Q: What does harmonic transition-state theory on RPBE//rev-vdW-DF2 give for the reaction HCOOH* → HCO* + OH* on Rh(111) precovered with 1.9 (MeCp) per nm² (supercell area of 1.57 nm²) (remark: any barrier to entering the layer is left out)?
A: The log10 of the reaction probability per collision from the gas (300 °C, if the layer doesn't block it) is -11.0.